We ran rev-vdW-DF2 on RhCl(CO)2 adsorbed on Rh(111) precovered with 9.9 Si per nm² (1.01 nm² cell) (remark: a pose with a barely broken bond is lower; an adsorbed state may be short-lived; it may split as it lands) and found that its longest Rh–C bond in the adsorbed species is 2.00 Å, its longest C–O bond in the adsorbed species is 1.39 Å and its Rh–Cl bond length in the adsorbate is 2.73 Å.